1. monoclinic HfO2, Fe interstitial, charge +3, spin 3/2, about Ci symmetry, nucleus: Hf with 7 O at 2.02 to 2.24 Å and 1 Fe at 2.59 Å, 2.59 Å from the atom with the most spin, mean of 2 alike: DD-PBE0 on HSE06 geometries (remark: hardly checked against measurements for such a metal; the isotropic part lacks core polarization) ¹⁷⁷Hf isotropic hyperfine parameter a_iso -2.18 MHz, b(¹⁷⁷Hf) in A∥ = a + 2b -0.19 MHz